Computed values

compound & space group & system & method & remark & result \\
\hline
intermetallic Ta4Nb3W & P4/mmm & - & PET-MAD-S 1.6 (machine-learned potential) & - & c44 36.66 GPa; isotropic Poisson ratio (VRH) 0.383; longitudinal wave speed cL in a polycrystal 3.589 km/s; aggregate shear-wave velocity VS 1.563 km/s; Debye temperature (elastic) 201.1 K \\
YGaCl6 (yttrium gallium chloride) & Fm-3m & - & GGA-PBEsol & - & formation enthalpy -1.59 eV per atom \\
KNbO3 & Amm2 & +1.5% shear strain between [001] and [100] & HSE06 & doubtful: the cells may differ in a second way, such as a distortion that only some of them made, so their differences needn't come from the stated change & me* 0.56 m0 \\
TaNb5N6 (tantalum niobium nitride) & Amm2 & - & BLYP & doubtful: it includes the strain energy of another functional's geometry & formation enthalpy -1.05 eV per atom \\